Au1 Ge1 La2 [No. 123] by OFR2 -> density of states within about 0.2 eV of the Fermi level 0.926 states/eV per atom, mean Fermi velocity 3.361 10⁵ m/s